Computed values

Formula; Space group; System; Theory; Remark; Result
niobium arsenide; I4_1md; unsupported (112) film with a thickness of 0.68 nm, made, 6 atomic layers thick, different top and bottom surfaces, ordered adsorption of N (3.2 atoms/nm²) on the Nb-terminated top only, conduction along [1-10] at 300 K; PBEsol on rescaled r²SCAN geometries; "not checked against measurements; functionals differ widely on its moments"; "ballistic conductance per width (Fermi level shifted by -0.2 eV) 1.20 G₀/nm; ballistic conductance per width (Fermi level shifted by -0.1 eV) 1.28 G₀/nm; ballistic conductance per width (Fermi level shifted by +0.1 eV) 1.71 G₀/nm; ballistic conductance per width (Fermi level shifted by +0.2 eV) 1.90 G₀/nm"
tantalum phosphide; I4_1md; unsupported (001) film with a thickness of 0.57 nm, made, asymmetric slab of 4 atomic layers, ordered F adlayer (9 atoms/nm²) on the Ta-terminated top surface, 300 K, transport along the lower-conductivity in-plane <100> direction; PBEsol on rescaled r²SCAN geometries; not checked against measurements; "ballistic conductance per width 2.61 G₀/nm; ballistic conductance per cross-sectional area 0.358 ×10¹⁵ S/m²; ratio to the bulk's ballistic conductance per area 7.02; ratio to the bulk's conductivity (at the same constant relaxation time) 3.85"